Computed values

first transition state in the aqueous cleavage of the Ge-Ge bond of Ge(OH)-Ge at a corner of a ten-atom cage cut from germanium and capped with H, as on a (111) face (a cluster model of germanium) by OH⁻, 3 further explicit waters, etchant at 1 mol/L, direct path with no adduct; at this point: Ge-O forms and Ge-Ge breaks by ωB97M-V/SMD//B3LYP-D4 (remark: the vibrations don't confirm a saddle) -> Ge-Ge Wiberg bond order (bond to the leaving group) 0.18, intrinsic atomic orbital charge on the central Ge 0.83 e, intrinsic atomic orbital charge on the leaving Ge -0.32 e, Ge-O Wiberg bond order (forming bond) 0.60
second intermediate in the aqueous cleavage of the Ge-Ge bond of Ge(OH)-Ge at a corner of a ten-atom cage cut from germanium and capped with H, as on a (111) face (a cluster model of germanium) by HF, 3 further explicit waters, etchant at 1 mol/L, associative path; at this point: with the bond broken and a new group on the center by ωB97M-V/SMD//B3LYP-D4 -> Ge-Ge Wiberg bond order (bond to the leaving group) 0.08, intrinsic atomic orbital charge on the central Ge 0.85 e, intrinsic atomic orbital charge on the leaving Ge -0.30 e, Ge-F Wiberg bond order (new bond) 0.51
the second transition state in the aqueous cleavage of the Ge-Ge bond of Ge(OH)2F-GeH3 (a cluster model of germanium) by HF, 3 further explicit waters, etchant at 1 mol/L, associative path; at this point: Ge-Ge breaks and H transfer by ωB97M-V/SMD//B3LYP-D4 -> Ge-Ge Wiberg bond order (bond to the leaving group) 0.09, intrinsic atomic orbital charge on the central Ge 1.89 e, intrinsic atomic orbital charge on the leaving Ge -0.34 e
first transition state in the aqueous cleavage of the Ge-Ge bond of Ge(GeH3)(OH)2-GeH3 (a cluster model of germanium) by OH⁻, 6 further explicit waters, etchant at 1 mol/L, associative path; at this point: Ge-O forms and H transfer by ωB97M-V/SMD//B3LYP-D4 -> Ge-Ge Wiberg bond order (bond to the leaving group) 0.94, intrinsic atomic orbital charge on the central Ge 0.92 e, intrinsic atomic orbital charge on the leaving Ge 0.26 e, Ge-O Wiberg bond order (forming bond) 0.08